Calculated properties

[r²SCAN+rVV10] fluorinated m-ZrO2(-111) with 18.0 F/nm², ligand transfer F* + AlCl(CH3)2 → CH3* + AlFCl(CH3), which hands CH3 to a top Zr atom (originally bonded to 5 F and 3 O; already with 2 CH3 in place of as many F), 1.33 nm² supercell (remark: a surface atom is also pulled from its site; the starting surface has a lower form; the surface is metastable, as it has a lower form): r(C–Zr) for the newly formed bond, product = 2.19 angstrom